With rev-vdW-DF2, we obtain for atomic H adsorbed on bare Ag(111) (coverage 0.87 per nm²) a shortest adsorbate–surface H–Ag distance of 1.92 Å.